crystal; space group; system; method; remark; surface formation energy [J m-2]
PbAl2ZrO6; P-3m1; (11-20) surface, 3.4 Å film; HSE06; -; 0.30
FeNTi3(1 1 0) surface; Cmcm, no. 63; 11.4 Å slab; optPBE-vdW; doubtful: it includes the strain energy of another functional's geometry; 2.41
La2Sr(10-11) surface; P-3m1, no. 164; 12.4 Å slab; vdW-DF-C09; -; 0.96
Pd2Ni; I4/mmm; (001) surface, 21.8 Å film; MEAM (force field); -; 1.65
Ga3InN2Sb2(0 1 0) surface; Cm, no. 8; 5.7 Å slab; PBEsol; -; 0.51
NiP2Si(11-20) surface; P3m1, no. 156; 3.4 Å slab; r2SCAN+rVV10; -; 1.16
LiO3Ru(0 0 1) surface; P21/m, no. 11; 21.3 Å slab; LDA; doubtful: it includes the strain energy of another functional's geometry; 1.11
HgTl(1 1 0) surface; Pm-3m, no. 221; 10.6 Å slab; HSE03+SOC; doubtful: it includes the strain energy of another functional's geometry; 0.22
Ag3Te2(0 0 1) surface; P-421m, no. 113; 20.5 Å slab; HSE12; doubtful: it includes the strain energy of another functional's geometry; 0.21
Mo3Nb2(11-20) surface; R-3m, no. 166; 9.0 Å slab; r2SCAN; -; 2.77
GaLiO2(1 1 0) surface; I-42d, no. 122; 9.5 Å slab; HSE06; -; 1.34
Cu2Mg4Zn(0001) surface; R-3m, no. 166; 7.0 Å slab; LDA; doubtful: it includes the strain energy of another functional's geometry; 0.93